DFT results

With PBEsol+DMFT, we obtain for CoPtCu5 (space group R3m) a maximum dynamically screened moment of a d shell in the paramagnetic state of 1.254 μB, a maximum short-time (τ = 0) d-shell moment of 1.782 μB and a quasiparticle mass enhancement of 2.967.
With PBEsol+DMFT, we obtain for Ta2WVTe8 (space group P3m1) ((0001) in-plane biaxial strain of +1.6%) a maximum dynamically screened moment of a d shell in the paramagnetic state of 0.898 μB, a maximum short-time (τ = 0) d-shell moment of 2.061 μB and a quasiparticle mass enhancement of 1.340.